| formula | system | functional | remark | energy of the crystal that it was cut from relative to the bulk monoclinic (P21/c) phase [meV per cation] |
|---|---|---|---|---|
| vacuum-separated HfO₂ (110) slab containing 8 cation planes and constructed from the tetragonal structure (space group P42/nmc) | indexed on a 3.6 × 3.6 × 5.2 Å cell, with 2 × (O replaced by 2 F) on each face per 26 Å² cell | LDA on r2SCAN+rVV10 geometries | not checked against measurements | 114.6 |
| slab model of the orthorhombic Pca21 Hf₀.₅Zr₀.₅O₂ (001) surface (free-standing, 6 cation layers) | polar axis c, Hf and Zr in alternate planes, with 2 NH3 taken up on each face per 26 Å² cell, faces named by its polarization as cut | r2SCAN on r2SCAN+rVV10 geometries | not checked against measurements | 55.3 |
| a free-standing (101) film of 8 cation layers cut from polar orthorhombic (Pca21) ZrO2 | polar axis c, with 1 NH3 taken up on each face per 37 Å² cell | r2SCAN+rVV10 | not checked against measurements | 34.8 |